Simulation summary

## monoclinic ZrO2 (P21/c), Al on Zr's site
r²SCAN results
ε(0/-) − E_v: 0.26 eV

## 4H-silicon carbide, vacancy-assisted diffusion of substitutional B on Si sites, neutral, unpaired electrons: 1
RPA+ on HSE06's orbitals results
remark: The program warned of lost_moment; this method missed its lab check
E_m in the (0 0 1) plane: 7.21 eV

## alpha-strontium metasilicate, Sr vacancy migration, ion charge: 2, path: the easiest that leads in all three directions
r2SCAN on a learned potential's paths results
3D migration barrier: 3.31 eV

## Mg4MnO5(201) (No. 12), terminated by half a layer of O over Mg and O, from the bulk band edges
r2SCAN+U results
ionization potential (IP): 4.17 eV